Calculated properties

PBE+D4 predicts that wurtzite AlSb ((0001) plane strained biaxially by +2.4%, remaining dimensions unchanged) has a calculated band gap of 0.75 eV. Experimentally, unstrained AlSb (sphalerite, F-43m) has a band gap of 1.6 eV (298 K).